We ran RPBE//rev-vdW-DF2 on the bond scission of adsorbed CH2CH that gives CH2* and CH* on the Al-terminated (110) surface of Al3Ti and found that its ETS − EIS, with the adsorbed reactant as initial state is 0.97 eV.
When NO adsorbed on bare RuAl(110) (coverage 1.00 per nm², reacted: split into N (on Al and Ru) and O (on Al and Ru), 1 N-O bond opened) is calculated with RPBE (remark: the same calculation in r2SCAN+rVV10 missed its lab check; other products may be lower), the adsorption energy with surface reaction, referenced to the gas-phase molecule (exothermic negative) is -4.03 eV.
When the elementary step CH3NC* + * → CH2NC* + H* on Mo(111) is calculated with rev-vdW-DF2, the breaking C-H bond distance at the TS is 1.49 angstrom, the ν_imag of the transition state (magnitude, slab frozen) is 1011 cm^-1, the net adsorbate charge at the transition state from Bader analysis is -1.50 e and the zero-point energy correction to the forward activation energy is -0.15 eV.
When lithium at an interstitial site in sapphire (Al2O3) (+1 charge state, 1 × 10²⁰ defects per cm³, excluding phonon scattering by free carriers) is calculated with PBEsol (partly with r2SCAN force constants) + T-matrix and Boltzmann transport (remark: the same calculation in r2SCAN missed its lab check on dopants that give free carriers; the defect's scattering is probably a little low), the mean defect scattering rate of 2 THz phonons is 0.11 ns⁻¹, the mean defect scattering rate of 3 THz phonons is 0.57 ns⁻¹, the mean defect scattering rate of 4 THz phonons is 1.9 ns⁻¹, the mean defect scattering rate of 6 THz phonons is 19 ns⁻¹, the mean defect scattering rate of 8 THz phonons is 75 ns⁻¹ and the mean defect scattering rate of 12 THz phonons is 110 ns⁻¹.
When Au3Cd5 (I4/mcm, No. 140) (r2SCAN-relaxed structure) is calculated with HSE06 + Boltzmann transport with a constant mean free path (remark: the same calculation in r2SCAN missed its lab check), the ordinary Hall effect (OHE) coefficient in a weak a-axis magnetic field at 295 K (negative for electrons) is -2.85 ×10⁻¹⁰ m³/C, the ordinary Hall resistivity per unit field ρH/B at 295 K for weak B along c (negative for electron-like conduction) is -9.59 ×10⁻¹⁰ m³/C and the direction-averaged ordinary low-field Hall coefficient RH at 295 K (negative for electrons) is -5.10 ×10⁻¹⁰ m³/C.
We ran HSE06 ΔSCF on r2SCAN+rVV10 geometries on a Si atom (bonded to 2 C and 2 Cl) of gaseous dichlorodimethylsilane (SiMe2Cl2) (in the isolated-molecule limit) and found that its Si 2p3/2 core ionization energy (vacuum-level reference, calibrated using one measured peak) is 108.11 eV and its ΔBE(Si 2p3/2) vs. gas-phase SiH4 (reference Si bonded to 4 H) is 1.01 eV.
We ran harmonic transition-state theory on optB88-vdW//rev-vdW-DF2 on the reaction Rh(MeCp)(chd)* + O* → Rh(cyclo[CH2CHCHCHCHCH])(MeCp)* + OH* on Rh(111) (chd: 1,3-cyclohexadiene) (remark: the same calculation in rev-vdW-DF2 missed its lab check on barriers) and found that its log10(kf/s⁻¹) at 200 °C, per site at unit coverages is 1.2, its log10(kf/s⁻¹) at 300 °C, per site at unit coverages is 3.2, its log10(kf/s⁻¹) at 400 °C, per site at unit coverages is 4.6 and its log10 of the reverse rate constant in s⁻¹ at 300 °C, per site at unit coverages is -13.4.
We ran harmonic transition-state theory on r2SCAN+rVV10//rev-vdW-DF2 on the elementary step Ru(PF3)4* → Ru(PF3)3* + PF3* on the Ru/Si-terminated (110) surface of RuSi in the CsCl structure type (remark: the same calculation in rev-vdW-DF2 missed its lab check on barriers; the saddle has no imaginary mode on a rigid slab) and found that its log₁₀ of the forward rate constant kf (s⁻¹) at 200 °C is 12.3, its log₁₀ of the forward rate constant kf (s⁻¹) at 300 °C is 12.3, its log₁₀ of the forward rate constant kf (s⁻¹) at 400 °C is 12.3 and its log10 of the reverse rate constant in s⁻¹ at 300 °C, per site at unit coverages is -3.5.